Relaxed structures from a DFT study of S on P's site at the Ga core of the 30° Shockley partial in GaP (F-43m)

They can include metastable forms and reference structures, such as a clean host or a free molecule. Learned potentials proposed many of the starting structures, and made any amorphous part.

The defect in the dipole's cell (Ga288P287S, charge +1), relaxed in r2SCAN:
576
Lattice="20.6184 -18.908 0.9328 19.5518 18.908 -0.8187 0 0 15.4207" pbc="T T T"
P 12.014 9.046 -0.344
Ga 27.623 9.83 -0.276
P 16.531 5.894 -0.175
Ga 25.442 6.671 -0.196
P 18.741 9.032 -0.156
P 25.411 9.029 -0.2
Ga 14.255 9.828 -0.224
P 14.285 12.191 -0.198
P 21.068 2.741 -0.066
Ga 16.594 3.536 -0.11
Ga 23.286 3.527 -0.091
P 23.222 5.887 -0.144
Ga 18.761 6.672 -0.143
Ga 20.968 9.82 -0.15
P 20.971 12.177 -0.116
Ga 16.524 12.974 -0.126
Ga 23.193 12.964 -0.144
P 23.214 15.321 -0.072
Ga 21.178 0.381 0.045
P 16.593 15.332 -0.043
Ga 18.833 16.138 -0.017
P 12.471 -0.443 0.141
Ga 14.626 0.394 0.053
Ga 25.826 -2.747 0.23
Ga 12.494 -2.81 0.278
P 28.168 -6.67 0.388
P 30.426 -3.448 0.388
Ga 10.318 -6.06 0.451
Ga 30.406 -5.833 0.48
P 10.346 -3.745 0.456
P 8.07 -6.737 0.571
Ga 5.866 -2.787 0.688
Ga 32.692 -2.7 0.826
P 5.909 -0.41 0.823
Ga 3.761 0.427 0.929
P 39.645 -0.405 1.06
Ga 37.44 0.396 1.118
P 32.869 -0.355 1.228
P 4.06 2.774 1.156
Ga 6.329 3.544 1.22
P 6.385 5.906 1.319
Ga 33.165 3.602 1.441
P 33.2 5.952 1.476
Ga 8.637 6.664 1.5
P 9.215 -0.602 1.616
P 10.984 2.696 1.625
P 30.953 2.886 1.608
Ga 28.76 6.729 1.61
P 28.741 9.075 1.632
Ga 10.892 9.863 1.557
Ga 13.21 3.528 1.732
P 13.158 5.891 1.657
P 26.559 5.901 1.723
Ga 15.393 6.676 1.734
P 15.384 9.039 1.716
Ga 24.304 9.814 1.735
P 17.722 2.744 1.84
P 24.405 2.746 1.839
Ga 19.945 3.525 1.849
Ga 26.616 3.538 1.776
P 19.884 5.887 1.79
Ga 22.109 6.67 1.782
P 22.081 9.029 1.771
Ga 17.614 9.826 1.763
P 17.638 12.184 1.803
P 24.297 12.17 1.764
Ga 19.868 12.976 1.817
P 28.887 -0.391 1.882
Ga 24.534 0.386 1.937
P 19.92 15.334 1.902
Ga 22.147 16.134 1.883
P 15.648 -0.402 2.034
P 22.321 -0.402 1.974
Ga 11.306 0.373 1.995
Ga 17.859 0.387 1.991
P 18.011 -16.144 2.121
Ga 20.234 -15.344 2.089
P 20.232 -3.544 2.108
Ga 15.777 -2.761 2.133
Ga 22.456 -2.761 2.11
P 20.297 -12.984 2.164
Ga 15.864 -12.183 2.221
Ga 22.527 -12.197 2.175
P 15.867 -9.827 2.245
P 22.55 -9.835 2.202
Ga 24.785 -9.052 2.245
Ga 18.088 -9.045 2.203
P 18.066 -6.686 2.187
P 24.777 -6.689 2.219
Ga 20.29 -5.904 2.172
P 13.572 -3.562 2.222
P 26.972 -3.535 2.198
Ga 29.203 -2.708 2.238
Ga 30.94 0.628 2.241
Ga 13.613 -5.923 2.263
Ga 27.013 -5.896 2.288
Ga 9.192 -2.889 2.308
P 29.28 -9.863 2.392
Ga 11.419 -9.076 2.372
P 11.404 -6.726 2.399
P 31.532 -6.666 2.443
Ga 6.961 -5.958 2.511
Ga 33.781 -5.907 2.65
P 6.976 -3.607 2.562
Ga 7.217 0.392 2.63
P 33.839 -3.548 2.735
Ga 36.103 -2.777 2.826
P 2.734 -0.406 2.861
Ga 0.536 0.405 2.918
P 36.339 -0.42 3.029
Ga 34.145 0.363 3.125
P 7.5 2.711 3.135
P 34.249 2.753 3.325
Ga 32.098 6.72 3.424
Ga 9.779 3.446 3.478
Ga 29.887 3.695 3.547
P 9.774 5.836 3.459
P 29.858 6.019 3.538
P 12.015 9.044 3.514
Ga 12.009 6.664 3.559
Ga 14.252 9.834 3.625
Ga 27.634 9.835 3.578
P 14.347 2.74 3.702
P 27.727 2.756 3.696
Ga 16.584 3.521 3.746
P 16.523 5.884 3.676
P 23.231 5.889 3.706
Ga 18.752 6.662 3.702
Ga 25.451 6.68 3.656
P 18.752 9.025 3.696
P 25.414 9.039 3.654
Ga 20.976 9.831 3.695
P 14.276 12.197 3.661
P 20.984 12.186 3.732
Ga 16.515 12.974 3.726
Ga 23.213 12.976 3.707
Ga 27.801 0.373 3.826
P 21.073 2.747 3.786
Ga 23.291 3.527 3.761
P 16.577 15.331 3.825
P 23.259 15.337 3.779
Ga 18.815 16.134 3.841
P 19.002 -0.402 3.911
P 25.604 -0.406 3.903
Ga 14.473 0.388 3.931
Ga 21.208 0.385 3.893
P 21.333 -16.137 4.011
Ga 23.571 -15.339 4.023
Ga 19.114 -2.762 4.026
P 12.23 -0.419 4.039
Ga 16.904 -15.349 4.065
P 16.962 -12.984 4.133
P 23.641 -12.979 4.106
Ga 19.184 -12.196 4.1
P 19.199 -9.833 4.128
Ga 21.426 -9.049 4.126
P 21.41 -6.689 4.108
Ga 16.954 -5.908 4.117
Ga 23.641 -5.908 4.132
P 16.901 -3.549 4.057
P 23.586 -3.549 4.06
Ga 12.441 -2.773 4.137
Ga 25.816 -2.756 4.092
Ga 25.883 -12.198 4.17
P 25.916 -9.832 4.187
Ga 14.759 -9.052 4.184
P 14.738 -6.697 4.175
P 28.17 -6.666 4.242
P 30.44 -3.443 4.238
P 12.546 -9.845 4.267
Ga 28.158 -9.043 4.292
Ga 10.263 -5.902 4.315
Ga 30.409 -5.83 4.331
P 10.222 -3.51 4.327
P 8.061 -6.719 4.426
Ga 5.94 -2.787 4.536
P 6.189 -0.42 4.632
Ga 32.728 -2.73 4.667
Ga 31.009 0.625 4.722
Ga 3.943 0.399 4.75
P 39.581 -0.407 4.932
Ga 37.38 0.4 5.002
P 4.091 2.761 5.001
P 33.06 -0.412 5.073
Ga 6.347 3.533 5.06
P 6.395 5.899 5.163
Ga 33.186 3.608 5.276
P 33.208 5.956 5.333
Ga 8.642 6.664 5.348
P 30.989 2.87 5.425
Ga 10.889 9.866 5.411
P 10.943 2.673 5.505
P 13.147 5.875 5.518
Ga 28.758 6.736 5.489
P 28.741 9.08 5.494
Ga 17.575 9.851 5.546
Ga 13.192 3.504 5.597
Ga 26.609 3.541 5.612
P 19.891 5.896 5.636
P 26.557 5.904 5.577
Ga 15.386 6.659 5.582
Ga 22.124 6.658 5.637
P 15.374 9.026 5.579
P 22.074 9.019 5.618
Ga 24.308 9.811 5.594
P 24.289 12.164 5.625
P 29.065 -0.341 5.727
P 17.727 2.747 5.691
P 24.4 2.745 5.694
Ga 19.95 3.521 5.705
P 17.645 12.188 5.664
Ga 19.878 12.979 5.66
P 19.926 15.334 5.747
Ga 22.155 16.139 5.722
P 15.671 -0.405 5.83
P 22.3 -0.406 5.844
Ga 17.875 0.386 5.813
Ga 24.504 0.383 5.817
Ga 20.223 -15.341 5.948
P 17.998 -16.141 5.98
P 20.292 -12.981 6.021
Ga 22.522 -12.19 6.032
P 18.065 -6.686 6.048
Ga 20.288 -5.905 6.031
P 13.576 -3.567 6.044
P 20.229 -3.546 5.969
Ga 15.78 -2.765 5.973
Ga 22.452 -2.764 5.969
Ga 11.176 0.364 6.044
Ga 15.869 -12.18 6.076
P 15.869 -9.824 6.105
P 22.55 -9.829 6.058
Ga 18.089 -9.045 6.061
Ga 24.787 -9.045 6.103
P 24.784 -6.681 6.075
Ga 13.618 -5.926 6.103
Ga 27.022 -5.884 6.143
P 26.994 -3.518 6.05
Ga 29.232 -2.676 6.086
P 29.28 -9.863 6.244
Ga 11.421 -9.079 6.194
P 11.408 -6.73 6.19
P 31.527 -6.663 6.299
Ga 6.956 -5.97 6.379
Ga 9.16 -2.887 6.376
Ga 33.773 -5.902 6.514
P 6.95 -3.624 6.456
P 33.824 -3.542 6.613
Ga 36.083 -2.762 6.693
P 2.767 -0.4 6.65
Ga 0.562 0.405 6.724
Ga 7.084 0.41 6.685
P 36.269 -0.402 6.925
Ga 34.057 0.422 7.048
P 7.462 2.739 7.012
P 9.157 -0.596 7.062
P 34.236 2.785 7.192
Ga 9.755 3.465 7.347
P 9.765 5.849 7.317
Ga 32.091 6.726 7.278
Ga 29.895 3.591 7.382
P 29.874 5.95 7.385
Ga 12.006 6.668 7.417
P 12.011 9.046 7.366
Ga 27.626 9.83 7.434
P 27.71 2.773 7.542
P 16.523 5.905 7.536
Ga 25.45 6.669 7.514
P 25.412 9.028 7.51
Ga 14.245 9.837 7.487
P 14.279 12.196 7.512
Ga 27.879 0.419 7.619
P 14.374 2.746 7.556
P 21.071 2.742 7.644
Ga 16.601 3.532 7.601
Ga 23.292 3.52 7.619
P 23.229 5.882 7.566
Ga 18.766 6.588 7.567
S 18.74 9.034 7.555
Ga 21.054 9.844 7.562
P 20.958 12.183 7.594
Ga 16.512 12.981 7.585
Ga 23.199 12.961 7.566
P 23.21 15.318 7.638
P 25.665 -0.394 7.73
P 16.592 15.335 7.668
Ga 18.833 16.137 7.693
P 18.964 -0.401 7.774
Ga 14.629 0.396 7.763
Ga 21.179 0.378 7.756
P 21.341 -16.139 7.857
Ga 16.903 -15.344 7.928
Ga 23.58 -15.342 7.866
P 16.884 -3.544 7.914
P 23.596 -3.543 7.913
Ga 19.101 -2.761 7.883
Ga 25.826 -2.747 7.94
P 12.473 -0.44 7.851
P 16.962 -12.982 7.991
P 23.644 -12.982 7.952
Ga 19.184 -12.194 7.958
Ga 25.888 -12.208 8.018
P 19.202 -9.833 7.984
P 25.916 -9.838 8.04
Ga 14.749 -9.05 8.04
Ga 21.429 -9.048 7.983
P 14.723 -6.691 8.033
P 21.416 -6.687 7.963
Ga 16.942 -5.905 7.973
Ga 23.646 -5.904 7.987
Ga 12.495 -2.808 7.988
P 12.526 -9.825 8.123
Ga 28.157 -9.047 8.146
P 28.167 -6.669 8.098
P 30.425 -3.447 8.098
Ga 10.319 -6.059 8.161
Ga 30.404 -5.832 8.19
P 10.347 -3.744 8.167
P 8.071 -6.737 8.281
Ga 5.866 -2.789 8.398
Ga 32.69 -2.698 8.536
P 5.908 -0.413 8.533
Ga 3.761 0.426 8.639
P 39.645 -0.406 8.77
Ga 37.44 0.397 8.829
P 32.868 -0.354 8.939
P 4.06 2.774 8.866
Ga 6.329 3.544 8.93
P 6.385 5.906 9.029
Ga 33.165 3.603 9.151
P 33.201 5.952 9.187
Ga 8.637 6.664 9.21
P 9.215 -0.602 9.326
P 10.985 2.697 9.335
P 30.953 2.886 9.319
Ga 28.762 6.728 9.321
P 28.743 9.075 9.342
Ga 10.89 9.864 9.27
Ga 13.212 3.528 9.445
P 13.159 5.891 9.369
P 26.561 5.9 9.434
P 15.38 9.032 9.418
Ga 24.31 9.815 9.445
Ga 26.618 3.536 9.487
P 19.89 5.895 9.513
Ga 15.394 6.668 9.462
Ga 22.123 6.659 9.493
P 22.076 9.02 9.496
P 17.642 12.192 9.504
P 24.295 12.17 9.477
Ga 19.875 12.979 9.545
P 28.887 -0.391 9.593
Ga 24.536 0.384 9.647
P 17.722 2.746 9.553
P 24.407 2.745 9.551
Ga 19.946 3.52 9.558
Ga 17.578 9.85 9.553
P 19.919 15.335 9.613
Ga 22.148 16.134 9.596
P 15.649 -0.4 9.744
P 22.322 -0.404 9.684
Ga 11.306 0.373 9.705
Ga 17.86 0.386 9.702
P 18.012 -16.143 9.831
Ga 20.234 -15.344 9.8
P 20.233 -3.545 9.818
Ga 15.778 -2.761 9.844
Ga 22.456 -2.763 9.82
P 20.296 -12.984 9.875
Ga 15.864 -12.183 9.932
Ga 22.527 -12.197 9.885
P 22.55 -9.835 9.913
Ga 18.088 -9.045 9.913
P 18.066 -6.687 9.898
P 24.777 -6.689 9.93
Ga 20.29 -5.904 9.882
P 13.572 -3.562 9.933
P 26.972 -3.536 9.909
Ga 29.203 -2.708 9.949
P 15.867 -9.827 9.955
Ga 24.785 -9.052 9.956
Ga 13.614 -5.922 9.973
Ga 27.012 -5.896 9.999
Ga 9.192 -2.89 10.018
Ga 30.94 0.628 9.952
P 29.279 -9.863 10.102
Ga 11.42 -9.076 10.081
P 11.405 -6.725 10.109
P 31.53 -6.665 10.153
Ga 6.962 -5.959 10.222
P 6.975 -3.608 10.273
Ga 7.216 0.392 10.34
Ga 33.777 -5.904 10.365
P 33.837 -3.546 10.445
Ga 36.1 -2.774 10.538
P 2.734 -0.407 10.572
Ga 0.536 0.405 10.629
P 36.338 -0.418 10.738
Ga 34.144 0.364 10.836
P 7.5 2.711 10.845
P 34.249 2.753 11.036
Ga 32.098 6.72 11.135
Ga 9.779 3.445 11.188
P 9.774 5.836 11.169
P 29.858 6.019 11.25
P 12.017 9.043 11.22
Ga 29.887 3.695 11.258
Ga 12.009 6.664 11.274
Ga 27.634 9.835 11.286
P 14.347 2.74 11.414
P 27.727 2.757 11.408
P 16.523 5.884 11.397
P 23.231 5.889 11.422
Ga 18.752 6.661 11.434
Ga 25.451 6.68 11.366
P 18.751 9.025 11.411
P 25.414 9.038 11.364
Ga 14.254 9.833 11.35
Ga 20.976 9.83 11.427
P 14.277 12.197 11.369
Ga 23.212 12.975 11.424
Ga 27.801 0.373 11.537
P 21.073 2.746 11.496
Ga 16.584 3.52 11.463
Ga 23.291 3.526 11.472
P 20.984 12.186 11.453
Ga 16.515 12.974 11.451
P 16.577 15.332 11.531
P 23.259 15.337 11.491
P 19.002 -0.403 11.621
P 25.604 -0.405 11.614
Ga 14.473 0.387 11.643
Ga 21.209 0.384 11.601
Ga 18.814 16.134 11.555
P 21.334 -16.138 11.721
Ga 23.572 -15.339 11.733
Ga 19.114 -2.762 11.737
P 12.23 -0.419 11.75
Ga 16.904 -15.348 11.776
P 16.962 -12.984 11.843
P 23.641 -12.979 11.816
Ga 19.184 -12.196 11.81
P 19.199 -9.833 11.838
Ga 21.426 -9.049 11.837
P 21.41 -6.689 11.819
Ga 16.953 -5.908 11.827
Ga 23.641 -5.909 11.843
P 16.901 -3.549 11.767
P 23.586 -3.549 11.771
Ga 12.441 -2.773 11.848
Ga 25.816 -2.756 11.803
Ga 25.883 -12.198 11.88
P 25.916 -9.831 11.897
Ga 14.759 -9.052 11.895
P 14.738 -6.697 11.885
P 30.44 -3.443 11.949
P 12.546 -9.845 11.977
Ga 28.158 -9.043 12.003
P 28.171 -6.666 11.953
Ga 10.262 -5.902 12.025
Ga 30.409 -5.83 12.044
P 10.221 -3.51 12.037
P 8.061 -6.719 12.136
Ga 5.939 -2.787 12.248
P 6.189 -0.421 12.343
Ga 32.728 -2.73 12.38
Ga 31.009 0.625 12.433
Ga 3.943 0.399 12.461
P 39.58 -0.407 12.642
Ga 37.379 0.4 12.712
P 4.091 2.761 12.711
P 33.06 -0.412 12.784
Ga 6.347 3.533 12.77
P 6.395 5.9 12.873
Ga 33.186 3.608 12.987
P 33.208 5.956 13.043
P 30.989 2.87 13.136
Ga 8.642 6.664 13.058
Ga 10.893 9.865 13.123
P 10.942 2.672 13.215
P 13.147 5.874 13.229
Ga 28.755 6.736 13.2
P 28.739 9.08 13.204
Ga 13.19 3.504 13.309
Ga 26.607 3.542 13.323
P 26.555 5.905 13.289
Ga 15.386 6.666 13.309
Ga 22.111 6.668 13.348
P 15.381 9.031 13.281
P 22.08 9.027 13.342
Ga 17.612 9.821 13.339
Ga 24.302 9.81 13.304
P 24.291 12.164 13.338
P 29.064 -0.34 13.438
P 17.727 2.744 13.404
P 24.398 2.746 13.406
Ga 19.949 3.525 13.414
P 19.886 5.886 13.359
P 17.641 12.179 13.366
Ga 19.87 12.976 13.387
Ga 22.154 16.14 13.435
P 15.67 -0.407 13.541
Ga 17.874 0.386 13.523
Ga 24.503 0.385 13.528
P 19.926 15.334 13.458
P 22.299 -0.405 13.554
P 17.998 -16.141 13.69
Ga 20.223 -15.341 13.658
P 20.292 -12.981 13.731
Ga 22.522 -12.189 13.742
Ga 20.288 -5.905 13.741
P 20.229 -3.546 13.679
Ga 15.779 -2.766 13.683
Ga 22.451 -2.763 13.679
Ga 15.869 -12.18 13.786
P 15.869 -9.824 13.815
P 22.55 -9.828 13.768
Ga 18.089 -9.044 13.772
Ga 24.787 -9.045 13.813
P 18.065 -6.686 13.758
P 24.784 -6.681 13.785
Ga 13.617 -5.927 13.813
P 13.575 -3.568 13.754
P 26.994 -3.518 13.761
Ga 29.232 -2.676 13.797
Ga 11.175 0.364 13.755
Ga 11.419 -9.079 13.904
P 11.407 -6.731 13.9
Ga 27.023 -5.884 13.854
P 29.283 -9.864 13.954
P 31.53 -6.664 14.009
Ga 6.954 -5.97 14.089
Ga 9.159 -2.887 14.087
Ga 33.777 -5.905 14.229
P 6.951 -3.623 14.167
P 33.826 -3.544 14.323
Ga 36.086 -2.765 14.404
P 2.766 -0.399 14.361
Ga 0.562 0.406 14.435
Ga 7.084 0.411 14.395
P 36.27 -0.403 14.635
P 7.462 2.739 14.722
P 9.156 -0.595 14.772
Ga 34.058 0.421 14.759
P 34.237 2.785 14.903
P 9.764 5.848 15.027
Ga 32.089 6.726 14.989
Ga 9.755 3.465 15.057
Ga 29.893 3.592 15.093
P 29.873 5.95 15.095
Ga 12.005 6.668 15.127
Ga 27.878 0.42 15.33
P 14.371 2.74 15.266
P 27.708 2.773 15.252
P 25.664 -0.393 15.441
P 18.963 -0.402 15.484
P 21.341 -16.138 15.567
Ga 16.903 -15.345 15.638
Ga 23.58 -15.342 15.576
P 16.883 -3.545 15.625
P 23.595 -3.542 15.623
Ga 19.1 -2.76 15.593
P 16.962 -12.982 15.701
P 23.645 -12.982 15.663
Ga 19.184 -12.194 15.668
Ga 25.888 -12.208 15.728
P 19.202 -9.833 15.694
Ga 21.429 -9.048 15.693
P 14.722 -6.691 15.743
P 21.415 -6.687 15.674
Ga 16.942 -5.905 15.684
Ga 23.646 -5.903 15.697
P 12.525 -9.825 15.833
P 25.918 -9.838 15.75
Ga 14.747 -9.05 15.751
Ga 28.159 -9.048 15.856
